Calculated properties

Calculations on K4In4Po3Te (Cm) with DFT-r2SCAN yield an average volume per atom of 38.8 Å³ per atom.
With DFT-PBEsol, we obtain for RbKNaCuF6 (F-43m) a magnetic moment per atom of 0.20 μB/atom.
With vdW-DF-cx, we obtain for Bi2InS4Cl (C2/m) a θ_D from the mean sound velocity of 257.2 K.
Calculations on W3PtS6Se2 (P3m1) with rev-vdW-DF2 yield a formation energy per atom of -0.50 eV atom⁻¹.
With DFT-PBEsol, we obtain for NiAg3Al3 (R3m) an average volume per atom of 15.3 Å³ per atom.
With DFT-HSE06, we obtain for CdZnTiSe4 (I-4) a calculated band-gap energy of 2.10 eV.
Calculations on KAgGe2H6 (Pm) with DFT-r2SCAN yield a formation energy per atom of 0.07 eV atom⁻¹.
With DFT-HSE06, we obtain for Cs2SnH5F (I4mm) a calculated lowest direct bandgap of 3.497 eV and a median optical excitation energy of 9.182 eV.
Calculations on Mn6ZnSnN2 (P4/mmm) (uniaxial strain ∥ [100]: +3%) with DFT-r2SCAN yield an electronic DOS in a window of about ±0.2 eV centered on the Fermi energy of 0.532 states/eV per atom, a spin polarization P close to the Fermi level of -48.70 %, a largest local magnetic moment (spin contribution) of 3.588 μ_B, a strain energy E_s of 5.939 meV per atom and a longitudinal stress in uniaxial tension (+) or compression (−) of 4.712 GPa.
With PET-OMAD-S (machine-learned potential), we obtain for AlSH (P-6m2) a second-order elastic constant C44 of 5.32 GPa and a Poisson's ratio from the Hill-averaged bulk and shear moduli of 0.438.
With DFT-PBEsol, we obtain for TaCo2Al5 (I4/mmm) a formation energy per atom of -0.46 eV atom⁻¹.
With r²SCAN+D3(BJ), we obtain for C3IN (P21/m) a m_e* of 0.80 m_e.